## MgGeAs2 [I-42d], Ni on Ge's site
r2SCAN, against HSE06's band edges results
defect's donor level, below the conduction-band bottom: 1.34 eV
defect's acceptor level, above the valence-band top: 0.41 eV
defect's deepest level, from the nearer band edge: 0.41 eV

## tetragonal TaCd8Zn7Si16P32 [I-4]
r2SCANh results
remark: the magnetic order is undecided
largest atomic moment: 0.38 μB
magnetisation: 0.01 T

## orthorhombic KBaPS4 [Pnma]
G₀W₀@r2SCAN results
computed band gap by G0W0: 4.29 eV

## rock-salt NbC [Fm-3m]
r2SCAN, from the elastic constants results
longitudinal sound speed of a polycrystal: 8.79 km/s
shear sound speed of a polycrystal: 5.27 km/s
Debye temperature from the elastic constants: 771 K
experiment: Debye temperature = 761 K (NaCl type, calorimetric)